Computed values

Task: estimate the r2SCAN meta-GGA result for Sc3NiRu2In3 (P-62m).
Answer: bare Drude plasma energy 3.42 eV, lowest of the three principal unscreened plasma energies 2.92 eV, energy of the lowest-lying plasmon 13.06 eV, αs (opaque sample) 40 %, luminous transmittance of a 10 nm thick film 26 % and bandwidth of hyperbolic dispersion 0.00 eV

Q: What does r2SCAN meta-GGA give for Ca2MgNi4Ge3 (P-4m2)?
A: The interband contribution to ε2 at 0.5 eV is 74, the interband contribution to ε2 at 0.75 eV is 40, the interband contribution to ε2 at 1 eV is 28, the interband contribution to ε2 at 1.25 eV is 20, the interband contribution to ε2 at 1.5 eV is 16 and the interband contribution to ε2 at 2 eV is 12.

Task: estimate the r2SCAN meta-GGA result for Y3MgIr2PdZn2 (Amm2).
Answer: volume-normalized absorption cross section of a small nanosphere in water (400–700 nm) 16 μm²/μm³ and volume-normalized absorption cross section of a small nanosphere in water (700–1350 nm) 4.5 μm²/μm³

Q: What does r²SCAN+rVV10 give for Ba6Rh2PBr3 (C2/m)?
A: The minimum Ba–Rh interatomic distance is 3.07 Å, the minimum Ba–P interatomic distance is 3.14 Å and the minimum Ba–Br interatomic distance is 3.44 Å.

Q: What does r²SCAN+U+rVV10 give for Cs2CrCl4 (Cmce)?
A: The E_hull is 0.0 meV atom⁻¹ and the density is 3.49 g/cc.

Q: What does HSE06 hybrid DFT give for SrOsO3 (C2/m)?
A: The largest magnitude of the magnetisation integrated over one Os-centred atomic sphere is 0.60 Bohr magnetons and the largest magnitude of the magnetisation integrated over one O-centred atomic sphere is 0.15 Bohr magnetons.

Task: estimate the r2SCAN meta-GGA result for Y4Ag3In2 (C2/m).
Answer: N(EF) 0.61 per eV per atom

Task: estimate the r2SCAN meta-GGA result for HgIn2SnI4 (C2/m).
Answer: r2SCAN Eg w/o SOC 1.09 eV

Task: estimate the r2SCAN meta-GGA result for LuNi4As2 (P42/mnm).
Answer: volume per atom 13.5 Å³/atom

Task: estimate the r2SCAN meta-GGA result for RuAl5 (I4/mcm).
Answer: reflectance at 450 nm 47 %, reflectance at 550 nm 50 %, reflectance at 633 nm 48 % and reflectance at 650 nm 48 %

Task: estimate the r²SCAN+rVV10 result for BaScBi2 (C2/m).
Answer: per-atom electron population of the occupied Bi(6p) states 4.2 and barycentre of the filled part of the Bi 6p band referenced to the Fermi energy -1.68 eV

Task: estimate the r²SCAN+U result for K2NpSnCl8 (P2/m).
Answer: EFG Vzz (K) 1.36 ×10²¹ V/m², asymmetry parameter of the electric field gradient at K 0.60, K NQCC (absolute value) 1.99 MHz, K NQR frequency ν_NQR (highest line) 1.05 MHz, EFG Vzz (Sn) -18.8 ×10²¹ V/m² and asymmetry parameter of the electric field gradient at Sn 0.21